Computed values

Co2PdSc3(110) surface (space group P4/mmm), film thickness 8.9 Å / BEEF-vdW / net magnetic moment μ: 0.09 μB/atom
CaIr2O6(10-11) surface (space group P-31m), film thickness 9.9 Å / MVS / net magnetic moment μ: 0.30 μB/atom
Co2NdP2 (space group I4/mmm) / r2SCAN meta-GGA / net magnetic moment μ: 0.94 μB/atom
Au3Pt, (110) film, thickness ≈ 8 Å, indexed as {100} in the underlying cubic cell, Fe substituted for the outermost Au / DFT-LDA / net magnetic moment μ: 1.30 μB/atom
Eu2H6Ru (space group Fm-3m) / DFT (PBEsol) / net magnetic moment μ: 1.55 μB/atom
CoNi4Cu3 (space group P1) / r2SCAN meta-GGA / net magnetic moment μ: 0.54 μB/atom
Co2SiTi, (110) film, ~8 Å thick / SOGGA (remark: doubtful) / net magnetic moment μ: 0.04 μB/atom
CoFeSn2 (space group P4/mmm) / OFR2 / net magnetic moment μ: 0.39 μB/atom